Simulation summary

- LiTa2N3 (No. 193): r2SCAN meta-GGA rigidity modulus 184 GPa, elastic modulus 445 GPa
- Gd2Ti2O7 (No. 227), ion: Cu, by: interstitial, directions: 1: r2SCAN (on a learned potential's structures, which DFT didn't relax again where its forces were small, with any size correction from that potential's own relaxations) Em (Cu_i, lowest-barrier path) 1.36 eV